When the polar Pca2₁ phase of Hf0.5Zr0.5O2 with 3.12 cat.% La and 3.12 cat.% Ta (zero stress, single Hf15Zr15LaTaO64 SQS, homogeneous polarization switching via the tetragonal phase) is calculated with r2SCAN+rVV10 (remark: not checked against measurements), the polarisation switching barrier is 56.6 meV per formula unit, the total energy change on polarization reversal with the dopant configuration frozen is -3.3 meV per formula unit and the c-axis spontaneous polarization, half the polarization change on switching is 52.8 μC/cm2. When the intermediate state in In-O bond cleavage by HCl(aq) in In2O3 modeled as the cluster In(OH)2(H2O)-OIn(OH)2(H2O) (3 further explicit waters, etchant at 1 mol/L, its parts already together, a path on which the metal first binds the new group; at this point: with the bond whole and a new group other than water on the metal) is calculated with ωB97M-V/SMD//B3LYP-D4, the Wiberg bond index of the In–O bond to the leaving group is 0.37, the IAO charge on the central In atom is 1.45 e, the IAO charge q(O) of the leaving atom is -0.90 e and the Wiberg bond order (WBO) of the new indium–chlorine bond is 0.64. When an O atom (bonded to 2 In and 1 Zn; 3.64 Å from the defect) at interstitial H (charge +1; as a hydroxyl; nearest metals Zn at 2.4 Å, Zn at 2.6 Å, In at 2.7 Å, Ga at 3.0 Å and In at 3.0 Å) in amorphous InGaZnO4 cooled from the melt at 270 K/ps is calculated with DFT-r2SCAN (remark: such values missed their lab check; a learned potential made the glass; includes a lasting rearrangement of the glass), the NQCC C_Q for ¹⁷O is 5.64 MHz and the EFG asymmetry parameter η is 0.64. When the initial uptake of tricarbonyl(trimethylenemethane)ruthenium after the inhibitor butylphosphonic acid (100 Pa; a full layer wherever it stays) on clean Ru(0001) vs. amorphous SiO2 with 4.1 OH/nm² (precursor gas at 10 Pa) is calculated with transition-state theory on optB88-vdW//r2SCAN+rVV10 (no better than guessing on published processes) (remark: r2SCAN+rVV10 missed its lab check on sticking probabilities; first steps on ideal surfaces, not a film's selectivity; one patch of a glass that a learned potential made; the reference surface relaxed to a lower form; the slab has a lower form; this approach missed its lab check on selectivity; uptake on Ru(0001) is rough; uptake on SiO2 may be too high), the decadic logarithm of the uptake rate ratio r(Ru(0001))/r(SiO2) at 150 °C is -47.8 and the decadic logarithm of the uptake rate ratio r(Ru(0001))/r(SiO2) at 250 °C is -38.6. When a vacancy of C in C (Fd-3m) (net spin 1 μB at charge +1 and 0 μB at charge 0) is calculated with DFT-HSE06 (remark: the spin is unsure; may be a broken-symmetry spin state), the (+/0) charge transition level above the VBM is 0.77 eV and the donor ionization energy (+/0) is 4.53 eV. We ran ωB97X-D3(BJ) on gaseous NbCl4(NCO)⁺ (doublet, cation of: tetrachloro(isocyanato)niobium) and found that its zero-point energy is 0.524 eV, its lowest harmonic wavenumber ν̃_min is 20 cm^-1 and its max. harmonic vib. freq. is 2366 cm^-1. We ran B2GP-PLYP-D3(BJ)//ωB97X-D3(BJ) on Br⁺ fragment ion production via e⁻ + CuClBr → CuCl + Br⁺ + 2e⁻ in the gas phase (remark: not checked against measurements; the double hybrid and the other functionals disagree) and found that its reaction threshold energy from thermochemistry at 0 K is 13.03 eV. We ran r2SCAN+rVV10 on the reaction Si-N + NH3 → Si-NH2 + H-N of one molecule with one Si-N bond in non-crystalline Hf2Si2O5N2 (at one 1.78 Å bond picked for a low transition state and for a low product, with the attacked Si bonded to 3 O and 1 N, and the leaving N to 3 Si at angles of 116° and 120° to the bond, in the product) (remark: a learned potential made the glass; other bonds change too) and found that its internuclear distance r between the attacked silicon and the leaving nitrogen is 3.54 Å, its distance between the attacked Si and the N of the molecule is 1.68 Å, its distance between the N of the molecule and the transferred H is 2.75 Å and its distance between the leaving N and the transferred H is 1.02 Å. When the reaction C2H2(g) → C2H2* (addition to dangling bonds; one C atom bonds to each site) at an atom of a step's edge and the lower terrace's nearest (bare C and bare Si) on otherwise H-passivated 4H-SiC(0001) surface with bilayer-high steps (in-plane supercell area 2.62 nm²) is calculated with r2SCAN+rVV10, the ZPE(product) − ZPE(separated reactants) is 0.19 eV. We ran transition-state theory on r2SCAN+rVV10 on the reaction [C5H7O2]* + WF6 → F* + [C5H7O2]WF5 at a full inhibitor layer of acetylacetone (enol) (bound by Hacac + NH2* → C5H7O2* + NH3; 3.4 per nm²) on a-Si3N4 surface bearing 4.3 NH2 groups and 4.3 NH groups per nm² (A = 1.16 nm², P = 10 Pa) (remark: not checked against measurements; a higher saddle may lie on the way; an unconfirmed saddle; its edge-sharing tetrahedra may be unusually reactive; one patch of a glass that a learned potential made; the slab has a lower form; with estimated vibrations) and found that its log10 of the first-order pre-exponential factor for reaction of the adsorbed species in s⁻¹ at 400 °C is 12.7 and its log10 of the first-order rate constant for reaction of the adsorbed species, in s⁻¹, at 400 °C is -9.0. When near-interfacial V_O defect with one F atom added, a-HfO2 on a-InGaZnO4 (in the amorphous InGaZnO4, 6.3 Å away from interface 1) is calculated with DFT-r2SCAN (remark: one site in one model; not checked against measurements), the E_b(F) at constant q = +1 (vs. free F atom, E_b > 0 means bound) is 6.01 eV. When the reaction O-[C4H12NSi]* + Ru(EtCp)2 → O-Ru(EtCp)* + [C4H12NSi]EtCp (Ru(EtCp)2 = bis(ethylcyclopentadienyl)ruthenium) at a full inhibitor layer of bis(dimethylamino)dimethylsilane (bound by SiMe2(NMe2)2 + H* → SiC4H12N* + C2H7N; 1.4 per nm²) on Cu2O(100) with 5.6 bridging OH per nm² (a model of copper's native oxide) (1.43 nm² cell, gas at 10 Pa) is calculated with transition-state theory on optB88-vdW//r2SCAN+rVV10 (remark: not checked against measurements; from a constrained structure, not a true saddle; the final products' energy is unknown; with estimated vibrations), the log10 of net reaction events per site per second at 150 °C, disregarding competing reactions is -42.3, the log10 of net reaction events per site per second at 250 °C, disregarding competing reactions is -34.5 and the log10 of net reaction events per site per second at 350 °C, disregarding competing reactions is -29.2. We ran PBE0-D3(BJ) on the gas-phase reaction Rh(EtCp)(C2H4)2 → Rh(EtCp)(C2H4) + C2H4 and found that its Rh-C bond length to the leaving ligand in the reactant is 2.108 Å, its cumulative Wiberg-Mayer bond order of the leaving ligand to the remaining fragment is 1.06, its Bader charge of the leaving ligand in the reactant is -0.15 e and its electronic dissociation energy with fragments kept at their geometries in the reactant is 257 kJ/mol. We ran PBE0-D3(BJ)//ωB97X-D3(BJ) on the gas-phase dissociative ionization e⁻ + EtCOOH → C2H5 + HOCO⁺ + 2 e⁻ (parent molecule: propionic acid) and found that its reaction threshold energy from thermochemistry at 0 K is 11.99 eV. When [1-10](112) slip in tetragonal Al3Ti (I4/mmm, No. 139) (d = 2.29 Å between the atomic planes on either side of the cut) is calculated with RPBE on r2SCAN geometries (remark: not checked against measurements), the unstable SFE with out-of-plane relaxation only is 827 mJ/m². When the Σ5 (430)/(100)[001] asymmetric tilt grain boundary in rock-salt MgO is calculated with DFT-HSE06 (remark: not checked against measurements), the work of separation is 1.02 J/m^2. When a free-standing fluorite (Fm-3m) CeO2(111) slab with 5 cation layers (1 O replaced by 2 F apiece on each surface per 51 Å² cell) is calculated with PBEsol on r2SCAN+rVV10 geometries (remark: not checked against measurements), the surface energy (mean of both faces, relative to the crystal and free HF and H2O at 0 K) is 0.35 J/m^2, the energy relative to the bulk cubic (fluorite, Fm-3m) phase and free HF and H2O at 0 K is 111.0 meV per cation, the reaction energy relative to the bare film per O replaced by 2 F, consuming HF and releasing H2O (negative if favorable) is -1.522 eV and the absolute electrostatic potential energy difference between the vacuum regions on either side of the slab is 0.00 eV. We ran DFT-r2SCAN on the polar Pca2₁ phase of Hf0.5Zr0.5O2 with 12.5 cat.% Sc and 12.5 cat.% Ta (relaxed lattice parameters and positions (zero stress), one Hf12Zr12Sc4Ta4O64 SQS, no configurational averaging) and found that its average clamped static dielectric constant is 24.5, its κ along the long axis a (static, fixed strain) is 21.3, its low-frequency dielectric constant along [010], clamped cell is 26.7 and its κ along the polar axis c (static, fixed strain) is 25.5. When gaseous BBr3(NCMe) (name: (acetonitrile)tribromoboron) is calculated with binary-encounter-Bethe (BEB) theory on Hartree-Fock orbitals with an ωB97M-V threshold (remark: not checked against measurements), the total ionization cross section at an incident electron energy of 70 eV is 20.0 Å², the total ionization cross section at an incident electron energy of 100 eV is 18.9 Å², the total ionization cross section at an incident electron energy of 200 eV is 14.4 Å², the total ionization cross section at an incident electron energy of 500 eV is 8.19 Å² and the total ionization cross section at an incident electron energy of 1000 eV is 4.90 Å². We ran HSE06 (partly with r2SCAN force constants) + T-matrix and Boltzmann transport on interstitial argon (Ar_i) in c-Si (charge state 0, 1×10²⁰ defects per cm³) (remark: the same calculation in r2SCAN missed its lab check) and found that its average rate of phonon scattering by defects at 1 THz is 0.12 ns⁻¹, its average rate of phonon scattering by defects at 1.5 THz is 0.68 ns⁻¹, its average rate of phonon scattering by defects at 2 THz is 2.8 ns⁻¹, its average rate of phonon scattering by defects at 3 THz is 41 ns⁻¹, its average rate of phonon scattering by defects at 4 THz is 120 ns⁻¹ and its average rate of phonon scattering by defects at 6 THz is 160 ns⁻¹. We ran DFT-r2SCAN on the yttrium–hydrogen complex (Y_Al–H_i) in α-Al2O3 (charge +1, C1 symmetry, local vibrational mode: the 2nd highest of 3, a bend or wag of H across its bond to O) and found that its kinetic energy distribution (KED) fraction for the H atom in the defect is 0.94 and its polar angle θ of the displacement relative to c (defect H) is 53 °. When the gas-phase dissociative ionization e⁻ + dmbd → CH3CCH2⁺ + CH3CCH2 + 2 e⁻ (parent molecule: 2,3-dimethyl-1,3-butadiene) is calculated with B2GP-PLYP-D3(BJ)//ωB97X-D3(BJ) (remark: this method's mean absolute error is over its lab check's limit), the reaction threshold energy from thermochemistry at 0 K is 12.06 eV. When the gas-phase reaction BiF3 + NH3 → BiF2(NH2) + HF is calculated with PBE0-D3(BJ) (remark: not checked against measurements; the saddle lies below the separated products; the barrier from the reactants' complex may be much higher), the single-step enthalpy of the transition state relative to separated reactants at 298 K is -1.0 kJ/mol and the Eyring activation entropy of one step at 298 K and 1 bar, with separated reactants as reference is -135 J/(mol K). When gaseous Fe(CO) (name: carbonyliron) is calculated with B2GP-PLYP-D3(BJ)//ωB97X-D3(BJ) (remark: the triplet is spin-contaminated, so the true gap may differ much; a ground state's spin is unsure; the neutral has a lower form), the relative electronic energy of the triplet (quintet = 0) is 0.04 eV. We ran DD-r2SCAN on technetium incorporated on the silicon sublattice (Tc_Si) in alpha-quartz O2Si (minimum-energy configuration at every charge state) (remark: the supercell may bias an open shell's anisotropy; not checked against measurements) and found that its lowest principal elastic dipole moment at charge +1 and E_F = E_v (positive sign: defect expands the lattice) is -1.3 eV, its middle of the three eigenvalues of the elastic dipole P, charge state q = +1, Fermi level pinned at the VBM, P > 0 for expansion is 1.3 eV and its P_1 in the +1 charge state for E_F = E_v (elastic dipole principal values ordered P_1 ≥ P_2 ≥ P_3, positive for dilatation of the crystal) is 2.5 eV. When gas-phase abstraction from GeCl2 by SiH3 to form GeCl and SiH3Cl is calculated with ωB97X-D3(BJ), the first reactant's reacting Ge–Cl bond length is 2.17 Å, the Ge-Cl Mayer BO (reacting bond, reactant 1) is 1.10 and the q_Hirshfeld(Ge) in the first reactant is 0.37 e. We ran r2SCAN+rVV10 on a Si atom (in C3H9Si; bonded to 3 C, and to O of the surface) of reacted SiMe3Cl (split into C3H9Si (on O) and Cl (on Hf)) on monoclinic HfO2(-111) hydroxylated to 2.3 bridged and 2.3 terminal OH groups/nm² (θ = 0.76 nm⁻²) (remark: other products may be lower) and found that its minimum bond distance r_min(Si–C) is 1.85 Å, its maximum bond distance r_max(Si–C) is 1.86 Å, its Si–O bond length to the surface is 1.72 Å and its height relative to the topmost heavy atom of the surface before adsorption is 2.0 Å. When oxygen vacancy (V_O) close to the interface between amorphous Al2O3 and amorphous SiO2 (at a depth of 5.9 Å in amorphous SiO2 from interface 2, 2-fold coordinated by Si) is calculated with HISS (remark: one site in one model; a metastable level in HSE06; not converged with the cell's size; the same calculation in HSE06 missed its lab check), the +2/+1 trap level above the valence band edge of amorphous Al2O3 is 3.61 eV and the +1/0 trap level above the valence band edge of amorphous Al2O3 is 1.36 eV. We ran r2SCAN+rVV10 on 1H-MoS2 monolayer, free-standing, with one top-side S point vacancy and one Ni atom (landing site for approach from below) (remark: this method missed its lab check) and found that its out-of-plane position relative to the sheet centre plane is -2.50 Å. When the reaction BF* → B* + F* on Mo(321) precovered with 23.4 B per nm² (1.11 nm² cell) is calculated with optB88-vdW//rev-vdW-DF2 (remark: the same calculation in rev-vdW-DF2 missed its lab check on clean surfaces' barriers; the surface itself rearranges; the layer rearranges into a lower form than its reference; the layer has a lower arrangement that the search missed), the E_a,rev (from separately adsorbed products) is 0.68 eV. When AlMe2Cl adsorbed on bare wurtzite ZnO(10-10) (undissociated, 0.75 molecules/nm²) is calculated with ωB97M-V//r2SCAN+rVV10 (remark: not checked against measurements; counts from the monomer, though the vapour can be largely dimers; at best metastable, as a reacted form is lower in r2SCAN+rVV10), the binding energy to the surface (negative if bound) is -2.92 eV. When the perovskite polymorph of SmAlO3 (Pnma (No. 62), unstressed, pseudo-cubic axes ordered a ≤ b ≤ c) is calculated with DFT (LDA) (remark: the same calculation in PBEsol on the r2SCAN+rVV10 structure missed its lab check), the ε_∞,aa is 4.31, the high-frequency relative permittivity ε_∞ in the b direction is 4.46 and the ε_∞ (E ∥ c) is 4.46.